Calculated properties

At the HSE06 hybrid DFT level, VGaFe2 [P4/mmm, tetragonal] shows an energy of formation of 0.26 eV per atom.
At the DFT (PBEsol) level, NiZnTe [F-43m] shows a bulk modulus of 105 GPa.
At the HSE12s level, MgPt2Zn2Ga2 [R-3m, rhombohedral] shows a density of states within about 0.2 eV of the Fermi level of 0.197 states/eV per atom.
According to r2SCANh, ordered Sn0.6Si0.3Ge0.1 [R3m, rhombohedral] (uniaxially strained by -0.5% along [11-20]) has a volume of 28.7 Å³ per atom.